DFT results

We ran r²SCAN with HSE06 band edges on a hydrogen interstitial (H(i)) in Zn2MoO4(TeO3) (P21, #4) and found that its transition level above valence band (+1/0) is 3.47 eV and its transition level below conduction band (+1/0) is 1.33 eV.

We ran DD-RSH-CAM on the selenium vacancy (V(Se)) in Mo2SeS3 (P3m1, #156) and found that its transition level above valence band (0/-1) is 0.99 eV and its transition level below conduction band (0/-1) is 0.21 eV.

We ran DD-RSH-CAM on chromium on the titanium site (Cr(Ti)) in K2TiO3 (Cmcm, #63) and found that its transition level above valence band (-1/-2) is 6.53 eV and its transition level below conduction band (-1/-2) is 0.92 eV.

When lithium on the zinc site (Li(Zn)) in NaZnPO4 (P21/c, #14) is calculated with HSE (remark: further charges may be stable), the transition level above valence band (0/-1) is 0.83 eV and the transition level below conduction band (0/-1) is 5.04 eV.

When O vacancy in Na2Ga2GeO6 (C2/m) (site 8j at 0.22 0.16 0.69) is calculated with DD-RSH-CAM (remark: further charges may be stable), the transition level above valence band (+2/+1) is 4.60 eV, the transition level below conduction band (+2/+1) is 2.57 eV, the transition level above valence band (+1/0) is 4.80 eV and the transition level below conduction band (+1/0) is 2.37 eV.

We ran DD-RSH-CAM on Si on N's site in beta-Si3N4 (P63/m) (site 2c at 1/3 2/3 0.25) (remark: further charges may be stable) and found that its transition level above valence band (+3/+2) is 0.84 eV, its transition level below conduction band (+3/+2) is 6.08 eV, its transition level above valence band (+2/+1) is 0.87 eV, its transition level below conduction band (+2/+1) is 6.05 eV, its transition level above valence band (+1/0) is 4.38 eV and its transition level below conduction band (+1/0) is 2.54 eV.

We ran r²SCAN with HSE06 band edges on the lithium vacancy (V(Li)) in Na2Li(NH2)3 (P42/m, #84) (remark: further charges may be stable) and found that its transition level above valence band (0/-1) is 1.64 eV and its transition level below conduction band (0/-1) is 2.35 eV.

When interstitial O in AgZnPO4 (P21) is calculated with r²SCAN with HSE06 band edges (remark: further charges may be stable), the transition level above valence band (-1/-2) is 3.01 eV and the transition level below conduction band (-1/-2) is 0.89 eV.

We ran r²SCAN+rVV10 with HSE06 band edges on indium on the cadmium site (In(Cd)) in Hg3CdS4 (I-42m, #121) (remark: Its formation energy is below zero at every Fermi level, so either the crystal takes up this defect in bulk, or a competing phase that would limit it isn't listed) and found that its transition level above valence band (+1/0) is 0.82 eV and its transition level below conduction band (+1/0) is 0.00 eV.

We ran r²SCAN with HSE06 band edges on interstitial oxygen (O(i)) in Na2HgO2 (I4/mmm, #139) and found that its transition level above valence band (0/-1) is 1.39 eV, its transition level below conduction band (0/-1) is 1.57 eV, its transition level above valence band (-1/-2) is 2.30 eV and its transition level below conduction band (-1/-2) is 0.65 eV.

When zinc on the yttrium site (Zn(Y)) in cubic Y2O3 is calculated with HSE, the transition level above valence band (0/-1) is 1.07 eV and the transition level below conduction band (0/-1) is 4.59 eV.

When a praseodymium antisite on the rubidium site (Pr(Rb)) in Rb3Pr3P4S16 (P-1, #2) (lattice site 2i, frac. coords [0.23, 0.42, 0.65]) is calculated with r²SCAN+rVV10 with HSE06 band edges (remark: further charges may be stable; 4f levels left out), the transition level above valence band (+2/0) is 2.05 eV and the transition level below conduction band (+2/0) is 1.22 eV.

When a samarium substitutional on copper in Cu2BeSnS4 (I-42m) is calculated with r²SCAN with HSE06 band edges (remark: further charges may be stable; 4f levels left out), the transition level above valence band (+2/0) is 0.67 eV and the transition level below conduction band (+2/0) is 0.48 eV.

We ran r²SCAN on the magnesium–tantalum complex (Mg(Hf)–Ta(Hf)) in polar orthorhombic HfO2 (Pca21, #29) (remark: some electrons of Mg_Hf–Ta_Hf(-6) may be the host's own; Mg_Hf–Ta_Hf(-6) may not be converged; some electrons of Mg_Hf–Ta_Hf(-7) may be the host's own; Mg_Hf–Ta_Hf(-7) may not be converged) and found that its transition level above valence band (-6/-7) is 5.21 eV.

When Sn on As's site in MgAs4 (P41212) (site 8b at 0.07 0.68 0.8) is calculated with DD-RSH-CAM (remark: further charges may be stable), the transition level above valence band (0/-1) is 0.38 eV and the transition level below conduction band (0/-1) is 1.08 eV.

When Fe on Hf's site in Hf3ZrS8 (R-3m) is calculated with HSE (remark: further charges may be stable), the transition level above valence band (+1/-1) is 0.18 eV, the transition level below conduction band (+1/-1) is 1.52 eV, the transition level above valence band (-1/-2) is 1.36 eV and the transition level below conduction band (-1/-2) is 0.34 eV.

We ran r²SCAN with HSE06 band edges on promethium on the silver site (Pm(Ag)) in AgZn3GaS5 (P1, #1) (1a site at (0, 0, 0)) (remark: further charges may be stable; 4f levels left out) and found that its transition level above valence band (+2/+1) is 2.23 eV, its transition level below conduction band (+2/+1) is 0.62 eV, its transition level above valence band (+1/0) is 2.33 eV and its transition level below conduction band (+1/0) is 0.53 eV.

When Se on P's site in BaPt2P3 (P21/c) (site 4e at 0.07 0.12 0.57) is calculated with HSE, the transition level above valence band (+1/0) is 0.46 eV and the transition level below conduction band (+1/0) is 0.01 eV.

When interstitial titanium (Ti(i)) in Zr3TiO8 (I-42m, #121) is calculated with HSE (remark: further charges may be stable), the transition level above valence band (+2/+1) is 3.93 eV, the transition level below conduction band (+2/+1) is 1.20 eV, the transition level above valence band (+1/0) is 4.18 eV and the transition level below conduction band (+1/0) is 0.95 eV.

We ran DD-RSH-CAM on phosphorus on the silicon site (P(Si)) in chalcopyrite BeSiN2 (I-42d, #122) and found that its transition level above valence band (+1/0) is 5.74 eV and its transition level below conduction band (+1/0) is 0.07 eV.

We ran r²SCAN on the fluorine–nitrogen complex (F(O)–N(O)) in sinoite (Si2N2O) (remark: F_O–N_O(-2) has rearranged away from the named sites) and found that its transition level above valence band (0/-2) is 3.71 eV.

When the germanium vacancy (V(Ge)) in BaGeSiS4 (P21/m, #11) is calculated with DD-RSH-CAM, the transition level above valence band (+2/0) is 1.13 eV, the transition level below conduction band (+2/0) is 2.87 eV, the transition level above valence band (0/-2) is 1.72 eV and the transition level below conduction band (0/-2) is 2.28 eV.

We ran HSE on a hydrogen interstitial (H(i)) in cubic BaF2 (Fm-3m, #225) and found that its transition level above valence band (+1/-1) is 5.74 eV and its transition level below conduction band (+1/-1) is 3.02 eV.

We ran r²SCAN with HSE06 band edges on the oxygen vacancy (V(O)) in Bi3Ga5O12 (Ia-3d, #230) (remark: further charges may be stable) and found that its transition level above valence band (+2/0) is 2.13 eV and its transition level below conduction band (+2/0) is 2.28 eV.